Calculated properties

P2₁3 CoSi(110)/I4̄2d ZnSnSb₂(110)
functional: r²SCAN+rVV10 with HSE06 band edges
remark: this method failed a lab check: a barrier's change between two metals on one substrate
ΦBn: 0.40 eV
ΦBp: -0.04 eV

I4₁/amd YSi₂(001)/Pnma PrScO₃(101)
functional: r²SCAN+rVV10 with HSE06 band edges
remark: this method failed a lab check: a barrier's change between two metals on one substrate; 4f levels left out
ΦBn: 2.31 eV
ΦBp: 3.76 eV

antimony replacing silicon at the interface of C54 TiSi₂(311) on Si(111), 1.3·10¹⁴ at./cm²
functional: DFT (r2SCAN)
remark: an idealized interface; this method failed its lab check
barrier height for electrons (ΦB,n): 0.17 eV
SBH for holes: 0.61 eV

I4/mmm TiAl3(001) on P-3m1 Mg3Sb2(0001)
functional: r²SCAN+rVV10 with HSE06 band edges
remark: this method failed a lab check: a barrier's change between two metals on one substrate
ΦBn: -0.28 eV
ΦBp: 0.80 eV

Ga₂O₃(010) (β-gallia type)–Pt₃Sn(111) interface
functional: r²SCAN+rVV10 with HSE06 band edges
ΦBn: 1.59 eV

MoSi₂ on H-terminated diamond(111)
functional: r²SCAN with HSE06 band edges
remark: this method failed its lab check
ΦBn: 4.77 eV
ΦBp: 0.53 eV

Ga₂O₃(0001) (corundum type)–Au(001) interface
functional: r²SCAN+rVV10 with HSE06 band edges
ΦBn: 2.27 eV
expt.: Au on Ga2O3 (β): Schottky barrier for electrons = 1.71 eV (single crystal, (010) face, 300 K, inhomogeneous barrier, methods disagree, internal photoemission)

HfZn2 on AlN(0001)
functional: r²SCAN with HSE06 band edges
remark: this method failed its lab check
ΦBn: 2.06 eV
ΦBp: 3.55 eV

Fm3̄m Au(110)/I4₁22 CdAs₂(110)
functional: r²SCAN+rVV10 with HSE06 band edges
remark: this method failed a lab check: a barrier's change between two metals on one substrate
ΦBn: 0.29 eV
ΦBp: 0.62 eV

WSi₂ on InGaAs₂(110)
functional: r²SCAN with HSE06 band edges
remark: this method failed a lab check: a barrier's change between two contacts on one III–V crystal; this method failed a lab check: a barrier's change between two nitrides or other such compounds on Si or Ge
ΦBn: -0.16 eV
ΦBp: 0.68 eV

monolayer ZrSe2 on In(101)
functional: r²SCAN+rVV10 with HSE06 band edges
remark: this method failed a lab check: a barrier's change between two contacts, against spectra
ΦBn: 0.204 eV
ΦBp: 0.838 eV

P6₃/mmc Cr₂AlC(101̄0)/C2/m Ga₂O₃(100)
functional: r²SCAN+rVV10 with HSE06 band edges
remark: this method failed a lab check: a barrier's change between two metals on one substrate
ΦBn: 0.20 eV
ΦBp: 3.97 eV

NbN on Si(111)
functional: r²SCAN with HSE06 band edges
remark: this method failed its lab check
ΦBn: 0.62 eV
ΦBp: 0.50 eV

Pm3̄m ZrRu(111)/Pca2₁ CoAsS(010)
functional: r²SCAN+rVV10 with HSE06 band edges
remark: this method failed a lab check: a barrier's change between two metals on one substrate
ΦBn: 0.86 eV
ΦBp: 0.92 eV

monolayer WSSe (Se side down) on RuAl(110)
functional: r²SCAN+rVV10 with HSE06 band edges
remark: this method failed a lab check: a barrier's change between two contacts, against spectra
ΦBn: 0.982 eV
ΦBp: 0.948 eV

AuAl₂ on AlGaN₂(0001)
functional: r²SCAN with HSE06 band edges
remark: this method failed its lab check
ΦBn: 0.97 eV
ΦBp: 3.22 eV